| Formula | Symmetry | Case | Method | Result |
|---|---|---|---|---|
| Fe9Pt2Ge | No. 65 | - | DFT-PBE | longest distance from Pt to its first shell of neighbours 2.660 Å |
| Sr2TiMoO6 | No. 87 | biaxial ε_∥ = +2%, (110) plane | DFT-HSE06 | net magnetic moment 0.20 μB/atom |
| BaGa2As2 | P21/c | - | HSE03 | theoretical smallest direct gap 1.755 eV |
| GeSi3O8 | Immm | +3% biaxial strain in the (010) plane | rigid-ion Morse (force field) | lowest optical phonon at the zone centre (negative if imaginary) -154.1 cm⁻¹ |